Task: estimate the PBEsol result for tetragonal Cu₄Ce₄O₄TeS₃ [I4mm, tetragonal].
Answer: ΔHf -1.93 eV/atom

Q: What does HSE06 give for monoclinic SnZnAg₂O₄ [Pc, monoclinic]?
A: The ΔHf is -0.95 eV/atom.

Q: What does MS1 give for WCrB2 [I41md] (remark: doubtful: it includes the strain energy of another functional's geometry)?
A: The ΔHf is -0.30 eV/atom.

Q: What does r2SCAN give for hexagonal ScYCSe [P6₃mc, hexagonal]?
A: The ΔHf is -1.41 eV/atom.

Task: estimate the HSE06 result for orthorhombic MnCr₅Ta₆ [Immm, orthorhombic] (remark: doubtful: it includes the strain energy of another functional's geometry).
Answer: ΔHf 0.44 eV/atom

Task: estimate the TM result for rhombohedral Au₃Sr [R-3m, rhombohedral] (remark: doubtful: it includes the strain energy of another functional's geometry).
Answer: ΔHf -0.38 eV/atom

Task: estimate the PBEsol result for Mn4VPtC2 [Immm].
Answer: ΔHf -0.27 eV/atom

Task: estimate the r2SCAN+SOC result for VMo3 [Immm].
Answer: ΔHf -0.11 eV/atom

Experimentally, Co2Al5 (P63/mmc) has a formation enthalpy of -294 kJ/mol (ε).
Task: estimate the AM05 result for Co2Al5 [P63/mmc] (remark: doubtful: it includes the strain energy of another functional's geometry).
Answer: ΔHf -0.47 eV/atom

Q: What does r2SCAN give for monoclinic SnWS₂Te₂ [Cm, monoclinic] (remark: doubtful: it includes the strain energy of another functional's geometry)?
A: The ΔHf is -0.13 eV/atom.

Q: What does PET-OMAD-S (machine-learned potential) give for TaMoN [Cm]?
A: The ΔHf is -0.67 eV/atom.

Q: What does AM05 give for monoclinic In₂ZnCu₂S₅ [Cm, monoclinic] (remark: doubtful: it includes the strain energy of another functional's geometry)?
A: The ΔHf is -0.55 eV/atom.